Calculated properties

alpha-cristobalite SiO2(101) with mixed OSiMe3/OH termination (2.4 and 2.4 groups/nm², respectively), band of the umbrella of CH3 bonded to Si (3 modes per cell) at the reacting site before the step O-H* + HfCl4 → O-HfCl3* + HCl, in-plane cell area of 1.6 nm² by DFT-PBEsol (remark: not checked against measurements; one of several forms of this termination; rough, from few k-points) => in-plane infrared intensity I_x + I_y per cell 150 km/mol
Si(100)-(2×1), with one H on each dimer atom, band of the scissor of CH2 bonded to C and N (mixed with the antisymmetric deformation of CH3 bonded to C; 3 modes per cell) at the reacting site after the step Si-H* + Hf(NEt2)4 → Si-Hf(NEt2)3* + HNEt2, 1.2 nm² cell by DFT-PBEsol (remark: not checked against measurements; the product may have lower forms) => absolute IR intensity A per cell (E-field perpendicular to the surface) 1.7 km/mol